First-principles data

r2SCAN on r2SCAN+rVV10 geometries gives an isolated ZnO(0001) slab of 6 cation planes built from the P6_3mc wurtzite phase (2 H⁺ on the negative surface balanced by as many NH2⁻ on the positive surface, adsorbed in a 36 Å² (2×2) cell) (remark: not checked against measurements) a γ_surf (mean of both faces, relative to the crystal and free NH3 at 0 K) of 0.65 J/m² and a relative energy (bulk P63mc wurtzite plus free NH3 at 0 K set to zero) of 122.6 meV per cation. transition-state theory on ωB97M-V//r2SCAN+rVV10 gives the reaction O-Mo(NtBu)2(NMe2)* + H2S → O-Mo(NtBu)2(SH)* + HNMe2 (co-reactant's ligand exchange; following O-H* + Mo(NtBu)2(NMe2)2 → O-Mo(NtBu)2(NMe2)* + HNMe2; the grafted Mo is bonded to one O of the surface) on α-cristobalite SiO2(101) with 4.9 single silanols per nm² (1.63 nm² cell) (remark: r2SCAN+rVV10 missed its lab check on barriers; the products lie above the transition state) a log10(k/s⁻¹) from an intermediate at 300 °C of 6.0 and a log10(k/s⁻¹) from an intermediate at 400 °C of 6.9. ωB97M-V//ωB97X-D3(BJ) predicts that the bimolecular gas-phase addition step NH3 + WOCl4 → W(NH2)(OH)Cl4 has an Eckart tunnelling factor κ at 100 °C for the highest TS of 1.4, an Eckart tunnelling factor κ at 200 °C for the highest TS of 1.2, an Eckart tunnelling factor κ at 300 °C for the highest TS of 1.2 and an Eckart tunnelling factor κ at 400 °C for the highest TS of 1.1. ωB97M-V/SMD//B3LYP-D4 predicts that the wet-etch reaction in which aqueous OH⁻ breaks the Si-Si bond of silicon modeled as a Si(SiH3)(OH)F-SiH3 cluster (extra explicit waters: 3, etchant: 1 M, mechanism: associative) (remark: this method missed its lab check; the change with temperature is unreliable) has a Gibbs free energy barrier at 80 °C (largest rise from the reactants or any preceding minimum) of 44.8 kJ/mol and a log10(k_Eyring/s⁻¹) per bond at 80 °C with 1 mol/L etchant of 6.2. r2SCAN+rVV10 predicts that a free-standing (110) slab of polar orthorhombic (Pca21) Hf0.5Zr0.5O2 with 8 cation layers (P ∥ c, alternating Hf/Zr planes, 1 NH3(ads)/37 Å² on each face) (remark: not checked against measurements; sensitive to the arrangement of H; the k-mesh can miss a band edge) has an EA (bulk band edge, mean of both faces) of 1.62 eV. harmonic transition-state theory on optB88-vdW//rev-vdW-DF2 gives the bond-breaking step that turns adsorbed SiHCH2CHCH2 into adsorbed SiCH2CHCH2 plus hydrogen adatom on Co/Si-terminated CoSi(100) (remark: the same calculation in rev-vdW-DF2 missed its lab check on barriers) a log10 of the rate constant of the forward reaction in s⁻¹ at 200 °C of 10.3, a log10 of the rate constant of the forward reaction in s⁻¹ at 300 °C of 10.9, a log10 of the rate constant of the forward reaction in s⁻¹ at 400 °C of 11.3 and a log10 of the reverse reaction rate per site in s⁻¹ at unit coverages and 300 °C of 12.8. binary-encounter-Bethe (BEB) theory on Hartree-Fock orbitals with an ωB97M-V threshold gives gaseous GeMe3(NC4H8) (name: trimethyl(pyrrolidino)germane) (remark: not checked against measurements) a total ionisation cross section σ_ion for 50 eV electrons of 22.9 Å², a total ionisation cross section σ_ion for 70 eV electrons of 24.3 Å², a total ionisation cross section σ_ion for 100 eV electrons of 23.6 Å², a total ionisation cross section σ_ion for 200 eV electrons of 18.5 Å², a total ionisation cross section σ_ion for 500 eV electrons of 10.8 Å² and a total ionisation cross section σ_ion for 1000 eV electrons of 6.50 Å². optB88-vdW//rev-vdW-DF2 predicts that *SiH2I2 → *SiH2I + *I over Cu(111) (remark: not checked against measurements; an adsorbate has partly split) has a Δ_rE for separately adsorbed species of -0.04 eV. r²SCAN gives an H atom (of a hydroxyl; nearest O at 0.982 and 2.33 Å; its O has Ga at 1.93 Å (which has 4 O), Ga at 2.05 Å (5 O), In at 2.57 Å (5 O)) at interstitial H (charge +1; as a hydroxyl; nearest metals Ga at 2.3 Å, Ga at 2.5 Å, In at 3.2 Å, Ga at 3.4 Å and In at 3.5 Å) in amorphous InGaZnO4 cooled from the melt at 270 K/ps (remark: such values missed their lab check, which had only other elements; a learned potential made the glass; includes a lasting rearrangement of the glass) a ²H quadrupole coupling C_Q (eQV_zz/h) of 0.251 MHz and an electric field gradient asymmetry parameter of 0.07. r²SCAN gives N at the coincidence interface of Cu(111) with Ti-terminated TiN(111) (one solute atom per 0.66 nm², matched at 4:3 surface cells, rotated by 30°, TiN strained by -2.4% and -2.4%) (remark: not checked against measurements; an idealized interface, with no sites tried inside the TiN; the conductor would break within itself first) an E_seg^FS, interstitial solute from bulk Cu to the Cu fracture surface (negative = bound) of -0.67 eV. HSE06 on r2SCAN geometries gives a Ga atom (bonded to 5 O at 1.89 to 2.14 Å) in amorphous In-Ga-Zn oxide (In:Ga:Zn = 4:2:3) (defect-free, quenched sample 1) (remark: such values missed their lab check; a learned potential made the glass) a nuclear quadrupole coupling constant C_Q of ⁷¹Ga of 4.7 MHz. ωB97M-V//ωB97X-D3(BJ) predicts that gaseous GeMe(OMe)2 (name: dimethoxo(methyl)germanium) has a proportion of Ge 4p character in the vertically ionised molecular orbital of 37 %, a proportion of O 2p character in the vertically ionised molecular orbital of 24 %, a proportion of Ge 4s character in the vertically ionised molecular orbital of 18 %, a proportion of C 2p character in the vertically ionised molecular orbital of 10 %, a proportion of H 1s character in the vertically ionised molecular orbital of 4 % and a share of the vertical-ionization hole orbital not accounted for by the isolated atoms' occupied shells of 5 %. r2SCAN+rVV10 predicts that individual Zn atom on a free-standing 1H-MoSe2 membrane with a defect cut from its upper face by removing one Mo and three Se atoms bonded to it (as adsorbed, incident from above) (remark: this method missed its lab check) has a z coordinate relative to the sheet's mid-plane of 0.18 Å. ωB97M-V/SMD//B3LYP-D4 predicts that the first intermediate in the aqueous cleavage of the Si-O bond of Si(OH)3-OGa(OH)2(H2O) (a cluster model of a silicate of Ga) by HF2⁻ (3 further explicit waters, etchant at 1 mol/L, associative path; at this point: adduct) has a Si(central)–O(leaving) Wiberg index of 0.74, an IAO net charge q(Si) of the central atom of 1.89 e, a charge of the departing O atom in the intrinsic atomic orbital basis of -1.02 e and a Wiberg bond order of the new Si–F bond of 0.40. r2SCAN+rVV10 predicts that wurtzite-type AlN with scandium on 33.3% of the cation sites, filling adjoining basal planes sequentially (relaxed lattice, Al32Sc16N48 simulation cell) has an ε_⊥^S (static, E ⊥ c) of 9.71 and an ε_∥(0) for E ∥ c at fixed strain of 10.97. ωB97M-V/SMD//B3LYP-D4 with 12 explicit outer waters and a learned potential's vibrations gives the aqueous conversion of [RuO3(OH)(H2O)]⁻ (trigonal bipyramidal, triplet) to [RuO2(OH)3]⁻ (trigonal bipyramidal, triplet) (balancing H2O in the liquid state) (remark: not checked against measurements; unsure by about 10 kJ/mol) a standard Gibbs energy change (ΔG°, 25 °C) of 16.0 kJ/mol. HSE06 gives a B-site vacancy complexed with an interstitial H atom in h-BN (P63/mmc) (at the measured lattice, charge -1, spin 1/2, about C2v symmetry, nucleus: H with 1 N at 1.02 Å, part of the defect, 1.87 Å from the atom with the most spin) a ¹H principal hyperfine coupling constant (smallest in magnitude) of 5.87 MHz, a ¹H hyperfine parameter A_2 (principal values ordered by magnitude) of 11.4 MHz and a largest-magnitude eigenvalue of A(¹H) of -14.9 MHz. harmonic transition-state theory on r2SCAN+rVV10//rev-vdW-DF2 gives *CH3CCH → *CH3CC + *H over Rh(111) (remark: the same calculation in rev-vdW-DF2 missed its lab check on barriers; the slab's lower magnetic state isn't used) a log10 of the rate constant of the forward reaction in s⁻¹ at 200 °C of 5.0, a log10 of the rate constant of the forward reaction in s⁻¹ at 300 °C of 6.5, a log10 of the rate constant of the forward reaction in s⁻¹ at 400 °C of 7.6, a log10 of the reverse reaction rate per site in s⁻¹ at unit coverages and 300 °C of 6.9 and a log10 of the reactive uptake coefficient per gas-surface collision at T = 300 °C of 0.0. HSE06 predicts that an interstitial H atom in zinc-blende SiGe (ordered alloy, total magnetic moment 0 μB for q = +1 and 1 μB for q = 0, metastable configuration for q = 0) (remark: one charge is never the lowest (negative U); from an extrapolated curve; such barriers missed their lab check, and real ones can be far lower) has a classical activation energy for electron capture at charge +1, from the CC diagram of 0.27 eV. B2GP-PLYP-D3(BJ)//ωB97X-D3(BJ) predicts that the gas-phase dissociative ionization e⁻ + HfF2Cl → HfF2⁺ + Cl + 2 e⁻ (remark: not checked against measurements) has a thermodynamic energy threshold E_thr at 0 K of 12.78 eV. PBEsol on HSE06 geometries predicts that the model's only Al atom bonded to five O and one N in the amorphous Al2O3 in a stack of bilayer of a-Al2O3 on top of a-Si3N4 (remark: atoms' shifts narrowly missed their lab check; one small model of the interface; the frozen core made Al's shifts 12% off in test molecules) has an Al 2p initial-state CLS with respect to the average line position in the a-Al2O3 interior of -0.37 eV. r²SCAN predicts that an O atom (bonded to 1 In, 1 Ga and 1 Zn at 1.84 to 2.07 Å) in amorphous 1:3:2 indium-gallium-zinc oxide (defect-free, melt-quenched sample 4) (remark: such values missed their lab check; a learned potential made the glass) has a C_Q(¹⁷O) of 5.00 MHz and an electric field gradient asymmetry parameter of 0.34. HSE06 predicts that an Y-on-La substitution in hexagonal La2O3 (P-3m1) (N↑ − N↓ equivalent to 0 μB at q = 0 and 1 μB at q = -1) (remark: from an extrapolated curve; such values missed their lab check) has a relaxation energy in charge state -1, from the equilibrium geometry of charge state 0 of 0.83 eV and a Huang–Rhys factor in charge state -1, starting from the geometry of charge state 0 of 30. RPBE//rev-vdW-DF2 predicts that cyclo[CH(Si)CHCHCHCH] adsorbed on Si-terminated ZrSi2(021) (axes c < a < b) (remark: the same calculation in rev-vdW-DF2 missed its lab check) has a formation energy (gas-phase references: SiH4, CH4, H2) of 6.22 eV.